BaO-terminated cubic perovskite-type BaZrO3(001)–Au(001) interface
functional: r2SCAN+rVV10 with HSE06 band edges
electron barrier: 2.34 eV